HSE run on O_i in amorphous InGaZnO4, at a site where it rests at charge 0 as a peroxide ion, with O bonded to Ga at 1.99 Å, Zn at 2.06 Å, In at 2.30 Å, and O bonded to Zn at 1.99 Å, Zn at 2.20 Å (remark: a learned potential made the glass; not checked against measurements, and a related check on crystals missed; one site in one model) finished: (0/-2) CTL above the VBM = 1.07 eV